Computed values

rev-vdW-DF2 gives a S_N center in Ta2CN (Cmc2_1, no. 36) (1 in every 8 substituted) (remark: doubtful: it includes the strain energy of another functional's geometry) a substitution energy of 1.3 eV.
HSE06 gives a Sr_K center in potassium hydrogen sulfide (KHS) (R3m, no. 160) (1 in every 12 substituted) (remark: doubtful: it includes the strain energy of another functional's geometry) a substitution energy of 0.8 eV.
SevenNet-l3i5 (machine-learned potential) gives Sb substituting for Te (next to 3 Cd and 1 Zn) in CdZn4Se2Te3 (Cm) (1 in 9) a substitution energy of 1.1 eV.
SevenNet-0 (machine-learned potential) predicts that a Cl_O center in Cs2Rb2OBr2 (I4/mmm, no. 139) (1 in every 5 substituted) has a substitution energy of -1.7 eV.
mBEEF gives a Ca_Sn center in Cu3Sn (P6_3/mmc, no. 194) (1 in every 6 substituted) (remark: doubtful: it includes the strain energy of another functional's geometry) a substitution energy of 0.3 eV.
SevenNet-l3i5 (machine-learned potential) gives an O_Se center in stannite copper cadmium tin selenide (I-42m, no. 121) (1 in every 16 substituted) a substitution energy of -0.4 eV.
PBEsol predicts that a F_Cl center in KLiPdCl6 (P312, no. 149) (1 in every 36 substituted) has a substitution energy of -1.4 eV.
HSE06 predicts that Sb substituting for P (site 2 of 4) in InGa3P3As (Cm) (1 in 12) (remark: doubtful: it includes the strain energy of another functional's geometry) has a substitution energy of 0.8 eV.
PBEsol predicts that As substituting for Cd in Ag2CdSiS4 (Pmn21) (1 in 4) has a substitution energy of 2.4 eV.
MACE-MPA-0 (machine-learned potential) gives an O_N center (next to 1 Hf and 5 Zr) in HfZr3N2 (Amm2, no. 38) (1 in every 8 substituted) a substitution energy of -1.6 eV.
BEEF-vdW predicts that a Cd_Sn center (5-fold site) in Ba2Ag4InSn3 (C222, no. 21) (1 in every 9 substituted) (remark: doubtful: it includes the strain energy of another functional's geometry) has a substitution energy of 0.3 eV.
PET-OMAD-S (machine-learned potential) predicts that Mg substituting for Sc in ScRhAu2 (P4/mmm) (1 in 8) has a substitution energy of 1.2 eV.